DFT (PBEsol) gives Al3 As4 In4 Sb3 in R3m an energy of formation of -0.16 eV/atom.